r²SCAN+rVV10 predicts that a free-standing (001) film of 6 cation layers cut from α-PbO2-type (Pbcn) GeO2 (indexed on a 4.3 × 5.3 × 4.8 Å cell, bare) (remark: this method missed its lab check) has a Δd_1,2/d<sub>bulk</sub> (cation layers counted from the surface, average of both surfaces) of 0.6 %, a Δd_2,3/d<sub>bulk</sub> (cation layers counted from the surface, average of both surfaces) of 0.6 % and a Δd_3,4/d<sub>bulk</sub> (cation layers counted from the surface, average of both surfaces) of -0.1 %.

r²SCAN+rVV10 gives a free-standing (-111) slab of monoclinic (P21/c) Hf<sub>0.5</sub>Zr<sub>0.5</sub>O<sub>2</sub> with 8 cation layers (Hf and Zr in alternate planes, with 4 × (O replaced by 2 F) on each face per 44 Å² cell) (remark: not checked against measurements) a Δd_1,2/d<sub>bulk</sub> (cation layers counted from the surface, average of both surfaces) of 5.0 %, a Δd_2,3/d<sub>bulk</sub> (cation layers counted from the surface, average of both surfaces) of 0.1 %, a Δd_3,4/d<sub>bulk</sub> (cation layers counted from the surface, average of both surfaces) of 0.1 % and a Δd_4,5/d<sub>bulk</sub> (cation layers counted from the surface, average of both surfaces) of 0.0 %.

r²SCAN+rVV10 predicts that a freestanding ZrO<sub>2</sub> membrane with (100) faces and 6 cation layers, derived from the centrosymmetric Pbcn polymorph (indexed on a 5.0 × 5.6 × 5.2 Å cell, with 1 × (O replaced by NH) on each face per 29 Å² cell) (remark: not checked against measurements; the Pbcn crystal isn't quite a minimum; it may have no barrier to the lower form; only metastable) has a Δd_1,2/d<sub>bulk</sub> (cation layers counted from the surface, average of both surfaces) of -10.4 %, a Δd_2,3/d<sub>bulk</sub> (cation layers counted from the surface, average of both surfaces) of 3.1 % and a Δd_3,4/d<sub>bulk</sub> (cation layers counted from the surface, average of both surfaces) of -4.2 %.